Computed values

crystal	space group	system	method	lattice parameter a [Å]	c lattice constant [Å]	doped-site bond distance d_avg, averaged over the 4 nearest neighbours [Å]	ΔV/V (per-atom volumes) [%]
CaIrFeGe2	I-4m2	Ru substituting for Fe, 1 in 5	r2SCAN meta-GGA	4.084	10.60	2.415	0.520